Calculated properties

CaC18 (No. 189) | r2SCAN+rVV10 | theoretical density 2.41 g/cm³
ZrNb2Co9 (No. 166) | r2SCAN meta-GGA | theoretical density 8.69 g/cm³